- Ta2AlC in P63/mmc, V_Al–F complex, fluorine with 2 Al and 2 Ta in its coordination shell: r²SCAN (remark: not checked against measurements) binding energy of interstitial F to the vacancy (positive if they attract, without zero-point energy) 1.16 eV, binding energy of interstitial F to the vacancy (positive if they attract, with zero-point energy) 1.15 eV
- NiSi2 in Fm-3m, V_Si–F complex, fluorine with 1 Si and 1 Ni in its coordination shell: RPBE on rescaled r2SCAN geometries (remark: not checked against measurements) binding energy of interstitial F to the vacancy (positive if they attract, without zero-point energy) 1.26 eV, binding energy of interstitial F to the vacancy (positive if they attract, with zero-point energy from r2SCAN) 1.24 eV